Computed values

Crystal	Space group	Case	Functional	Calculated E_g [eV]
TiPt2SSe5	Cm	using the HfPt2SSe5 cell parameters	r2SCAN+D3(BJ)	0.49